Ti5TaOs4 [P4/mmm], Mössbauer signal from 189Os nuclei / DFT (r2SCAN) / mean isomer shift against a source of ¹⁸⁹Ir -1.07 mm/s
LuOsO4 [P-1], Mössbauer signal from 189Os nuclei / DFT (r2SCAN) / mean isomer shift against a source of ¹⁸⁹Ir -0.02 mm/s
C14 Laves phase LuOs2, Mössbauer signal from 189Os nuclei / DFT (r2SCAN) / mean isomer shift against a source of ¹⁸⁹Ir -1.36 mm/s